Simulation summary

| Compound | Space group | Case | Theory | Magnetic moment [μ_B/atom] |
|---|---|---|---|---|
| RbPrSe$_{2}$ | R$\bar{3}$m, no. 166 | at 0.5 gigapascals | r2SCAN | 0.50 |